First-principles data

According to r2SCAN ΔSCF on r2SCAN+rVV10 geometries, a surface Si atom (bonded to 3 N, and to O of the adsorbate; 1.8 Å below the adsorbate-free surface's top heavy atom) beside reacted atomic O (turned into H2NO (with NH2 from the slab, on Si)) on (10-10) surface of β-Si3N4 with NH2 and NH coverages of 4.5 and 4.5 nm⁻² (areal coverage of 0.76 per square nanometer) (remark: its lab check passed, but had no case like this; other products may be lower) has a binding energy Eb of the silicon 2p3/2 level with respect to the vacuum level of the surface without adsorbates (calibrated to one measured line) of 105.88 eV, a Si 2p3/2 BE shift from the substrate signal of 0.31 eV, a ΔBE_initial(Si 2p3/2) vs. substrate peak of 0.19 eV and a final-state (screening) contribution to the Si 2p3/2 binding energy shift from the substrate line of 0.12 eV.